Computed values

aluminum-doped tetragonal Hf<sub>0.5</sub>Zr<sub>0.5</sub>O<sub>2</sub> (space group P42/nmc) with Al on 6.25% of its cation sites and compensating vacancies on 1.56% of its O sites (epitaxially strained to the (111) plane of the polar phase at +2% biaxial strain, in its own lowest-energy orientation, single Hf<sub>15</sub>Zr<sub>15</sub>Al<sub>2</sub>O<sub>63</sub> SQS) was studied in r2SCAN meta-GGA (remark: not checked against measurements; the tetragonal cell is distorted, and is tetragonal only on average), where its mean electronic dielectric constant equals 4.73.

an isolated neutral Ca–Ba atom pair (lowest-energy state found, ratio of the interatomic potential to the unscreened nuclear repulsion) was studied in scalar-relativistic r²SCAN (remark: not checked against measurements; the basis may hold a barely bound electron too tightly), where its ratio of the interatomic potential to the unscreened nuclear Coulomb repulsion at 0.6 Å equals 0.0392.